Q: What does HSE06 ΔSCF on r²SCAN+rVV10 geometries give for a surface Hf atom (bonded to 7 O; 1.8 Å below the adsorbate-free surface's top heavy atom) beside intact adsorbed NbCl5 on hydroxylated (-111) surface of monoclinic HfO2 with 2.3 terminal and 2.3 bridging OH groups per nm² (surface coverage 0.76 nm⁻²) (remark: its lab check passed, but had no case like this; a bond of the surface opens; less sure for a transition metal in a compound)?
A: The Hf 4f7/2 binding energy shift relative to the substrate peak is 0.19 eV.